Simulation summary

Calculations on Be15MnS16 (I-43m) with r2SCAN (remark: the magnetic order is undecided) yield a magnetization M of 0.16 μB per atom.

Calculations on Nb$_{5}$Sr$_{4}$O$_{15}$ (C2/m, monoclinic) with r2SCAN yield a magnetization M of 0.00 μB per atom.

Calculations on Zn$_{2}$Pt$_{2}$Ca (I4/mmm, tetragonal) with r2SCAN+rVV10 yield a magnetization M of 0.00 μB per atom.

With r2SCAN, we obtain for ZrP4O12 (Pbcn) a magnetization M of 0.00 μB per atom.

Calculations on CuNb$_{4}$Si (P4/mcc, tetragonal) with PBEsol yield a magnetization M of 0.00 μB per atom.

Calculations on TiHf$_{23}$N$_{12}$ (Pmm2, orthorhombic) with r2SCAN yield a magnetization M of 0.00 μB per atom.

With vdW-DF3-opt2, we obtain for ZrTe5 (Cmcm) a magnetization M of 0.00 μB per atom.

With r2SCAN+U, we obtain for BiNiO$_{5}$As (P$\bar{1}$, triclinic) a magnetization M of 0.00 μB per atom.

With r2SCAN+rVV10, we obtain for olivine-type SnMg$_{2}$S$_{4}$ a magnetization M of 0.00 μB per atom.

With HSEsol, we obtain for HfLu$_{11}$Sb$_{3}$SiO$_{28}$ (C2/m, monoclinic) a magnetization M of 0.00 μB per atom.

Calculations on NaGeSb (P63mc) with r2SCAN yield a magnetization M of 0.00 μB per atom.

Calculations on Bi2CuO4 (P4/ncc) with PBEsol yield a magnetization M of 0.00 μB per atom.

Calculations on Mg$_{3}$Co$_{3}$As$_{4}$O$_{16}$ (P$\bar{1}$, triclinic) with r2SCAN+U yield a magnetization M of 0.00 μB per atom.

Calculations on RhRu$_{4}$FeTi$_{2}$B$_{2}$ (P2/m, monoclinic) with r2SCAN yield a magnetization M of 0.02 μB per atom. Experiment gives RhRu4FeTi2B2 (P4/mbm) a saturation moment per atom of 0.06 μB (5 K, at 7 T).

With r2SCAN, we obtain for Pd$_{4}$Ca$_{2}$Ge$_{3}$ (Cmcm, orthorhombic) a magnetization M of 0.00 μB per atom.

With HSE06, we obtain for ZnBe2Te3 (Cc) a magnetization M of 0.00 μB per atom.

With r2SCAN+rVV10, we obtain for K2ZnTe2 (Ibam) a magnetization M of 0.00 μB per atom.

Calculations on CuHf$_{2}$Ge$_{2}$ (P4/mbm, tetragonal) with r2SCAN yield a magnetization M of 0.00 μB per atom.

With HSE06, we obtain for ZrCs$_{2}$O$_{3}$ (Cmcm, orthorhombic) a magnetization M of 0.00 μB per atom.

Calculations on W$_{2}$BaO$_{6}$ (C2/m, monoclinic) with r2SCAN+U (remark: the magnetic order is undecided) yield a magnetization M of 0.22 μB per atom.

With HSE06, we obtain for Al$_{4}$CdBaO$_{8}$ (Imm2, orthorhombic) a magnetization M of 0.00 μB per atom.

Calculations on MoHoC$_{2}$ (Pnma, orthorhombic) with r2SCAN (remark: 4f moments left out) yield a magnetization M of 0.00 μB per atom.

With r2SCAN, we obtain for Pb$_{2}$AuNa (Cmcm, orthorhombic) a magnetization M of 0.00 μB per atom.

With HSE06, we obtain for VNiLiO$_{4}$ (Imma, orthorhombic) a magnetization M of 0.00 μB per atom.